Computed values

At the DFT-PBE level, ordered ZnS0.4Se0.4Te0.2 (space group R3m) ((10-10)-plane biaxial strain: +0.8%) shows a total energy per atom referenced to zero strain of 0.869 meV atom⁻¹ and a mean in-plane stress (negative in compression) of 0.845 GPa.

According to DFT-HSE06, CGeSi14 (space group P-42m) has a calculated minimum direct band gap of 0.868 eV.

At the PBE+D3(BJ) level, TaW2ReSe8 (space group Pmm2) (-0.8% uniaxial strain along [001]) shows an a-axis lattice constant of 3.337 Å, a b-axis lattice constant of 12.46 Å, a c-axis lattice parameter of 5.685 Å, a mass per unit volume of 9.602 g/cm^3, an average distance from each atom to its closest neighbor of 2.533 Å and a shortest Se nearest-neighbour distance of 2.513 Å.

According to SevenNet-0 (machine-learned potential), PbSiGe2 (space group P3m1) ([0001] axis strained uniaxially by -2.25%) has a total energy per atom referenced to zero strain of 1.556 meV atom⁻¹ and a uniaxial stress (tension positive) of -0.803 GPa.